Formula, Symmetry, System, Method, Result
barium zinc arsenide BaZn2As2, Pnma, "ε = +3% along [100], all other strain components zero", LDA, "uniaxial stress (+ tensile, − compressive) 2.394 GPa"
ordered Si0.5Sn0.375Ge0.125, P-43m, -, MACE-MPA-0 (machine-learned potential), formation energy from the elements 0.13 eV per atom
trirutile CoTa2O6, -, uniaxially strained by -0.75% along [100], GGA-PBEsol, "maximum spin magnetic moment on a single atom 2.547 Bohr magnetons; E_strain 0.284 meV/atom; uniaxial stress (+ tensile, − compressive) -0.923 GPa"
lutetium aluminum niobium oxide Lu4AlNbO10, Cc, -, HSEsol, computed band gap 4.98 eV
titanium hafnium molybdenum carbide Ti2HfMoC4, C2/m, uniaxially strained by +2.4% along [010], WC+SOC, computed band gap 0.00 eV
WTiSSe3, P3m1, -, GFN1-xTB (tight binding), lowest zone-center optical phonon frequency (negative if imaginary) 11.12 cm-1
In2GaAl3N3As3, Cm, -, SevenNet-l3i5 (machine-learned potential), atomic volume 18.6 A^3/atom
HgZn3S2Se2, Amm2, ε_biax = -1% in the (010) plane, GGA-PBEsol, largest Se–ligand distance in the first coordination shell 2.580 angstrom; strain component in the direction normal to (010) 0.876 %
GeSi9, I-4m2, -, GFN1-xTB (tight binding), directional harmonic mean hole mass ⟨1/m_h*⟩⁻¹ 0.287 mₑ
ordered GaAs0.875P0.125, P3m1, ε_biax = -1.6% in the (0001) plane, GGA-PBEsol, a 3.906 angstrom; cell parameter along the c axis 26.32 angstrom; mass density 5.316 g/cm³; mean distance to the closest neighbouring atom 2.406 angstrom; shortest Ga–neighbor distance in the first coordination shell 2.365 angstrom; largest Ga–ligand distance in the first coordination shell 2.455 angstrom
gamma-ZrH, -, pressure: 12 GPa, PET-OMat-S (machine-learned potential), lowest zone-center optical phonon frequency (negative if imaginary) 170.1 cm-1
Ge2Pb3C3Sn2, R3m, -, AM05, "near-Fermi-level density of states (DOS, window half-width ≈ 0.2 eV) 0.249 states/eV per atom"